First-principles data

1. OOH adsorbate on Mo(110) precovered with ethylcyclopentadienyl at an areal density of 2.3 nm⁻², in-plane cell area 1.75 nm²: rev-vdW-DF2 (remark: includes a transfer of charge that depends on the cell, and is probably overstated; an adsorbed state may be short-lived; only a state on top of the layer, and a chemisorbed one may have been missed) O–O bond distance in the adsorbate 1.43 Å, length of the O–H bond in the adsorbed state 0.98 Å
2. gas-phase bond fission of TiCl$_4$(CO) yielding TiCl$_3$(CO) + Cl: CCSD(T)//ωB97X-D3(BJ) (remark: not checked against measurements; some of this molecule's thresholds have a large triples correction) bond dissociation energy at 0 K 3.44 eV
3. S adatom on the Si-terminated tetragonal WSi$_2$(112) surface, 1.2 × 10¹⁴ S atoms/cm², lowest-energy position: rev-vdW-DF2 height of the sulfur atom over the uppermost atoms of the pristine surface 0.98 Å, nearest-neighbor S–Si distance 2.18 Å, nearest-neighbor S–W distance 2.56 Å, partial charge on S from Bader analysis -1.12 e
4. TiSi (Pnma), point defect S$_{i}$, in equilibrium with S$_2$ at 1 bar, compound phases excluded: PBEsol on rescaled r²SCAN geometries (remark: not checked against measurements) common logarithm of the equilibrium S-to-host atom ratio in solid solution at 100 °C -29.7, common logarithm of the equilibrium S-to-host atom ratio in solid solution at 400 °C -18.9, common logarithm of the equilibrium S-to-host atom ratio in solid solution at 800 °C -13.8
5. one Mn atom on free-standing monolayer 1H-MoSe2 with two neighbouring empty Se columns: HSE06+rVV10 on r²SCAN+rVV10 geometries (remark: the same calculation in r2SCAN+rVV10 missed its lab check; the path didn't fully converge) transition-state energy relative to the isolated atom, for passage through the sheet -2.68 eV, energy at the through-sheet saddle point with respect to an adatom on the defect-free sheet -2.00 eV
6. romarchite (SnO), nearest-neighbor N$_{O}$–H$_{i}$ pair, charge 0, C1 but nearly Cs symmetry, local vibrational mode: the 3rd highest of 4, a bend or wag of H across its bond to N: HSE06 at r²SCAN's lattice ω$_{harm}$ 658 cm⁻¹
7. Sn-doped BP (F-43m, 3.12% of B sites substituted, 1.3×10²¹ cm⁻³), neutral dopants on a regular lattice, r2SCAN cell of the dopant-free crystal, SOC off: r²SCAN (remark: the same calculation in HSE06 missed its lab check) calculated shift in bandgap energy from the undoped to the doped crystal (host-like band edges) -0.143 eV
8. reaction CH$_3$CH$_2$CH$_3$* → CH$_3$CH$_2$CH$_2$* + H* on Si-terminated ZrSi$_2$(021) (axes c < a < b): RPBE//rev-vdW-DF2 (remark: the barrier may be too low, as DFT didn't follow the whole path; the reactant is unbound in this method, so this means little) forward barrier E$_a$,fwd, referenced to the adsorbed reactant 1.55 eV